We ran MS2 on half-Heusler TiPtGe ((110) in-plane biaxial strain of -1.2%) and found that its orientationally averaged effective hole mass (harmonic average) is 0.684 m_0, its total energy per atom referenced to zero strain is 4.464 meV/atom and its mean biaxial stress (tension positive) is -3.640 GPa.
When Mg4SnSiO8 (P3m1) is calculated with DFT-r2SCAN, the orientationally averaged effective hole mass (harmonic average) is 3.611 m_0.
When CsKAu2Cl8 (C2) is calculated with DFT-r2SCAN (remark: doubtful), the orientationally averaged effective hole mass (harmonic average) is 3.439 m_0.
When r-BN (R3m) is calculated with non-SCC DFTB+LJ (tight binding), the orientationally averaged effective hole mass (harmonic average) is 0.956 m_0.